DFT results

Crystal & Space group & Theory & Result \\
\hline
lithium iron oxide Li3Fe2O6 & C2/m & r²SCAN+U & zz component of the Fe electric-field-gradient tensor in its principal axis system 0.95 ×10²¹ V/m²; asymmetry parameter of the electric field gradient at Fe 0.20 \\
CaAu2Sb & Pmmm & DFT (r2SCAN) & reflectance dip wavelength 600 nm; reflectance R(λ_dip) 42 % \\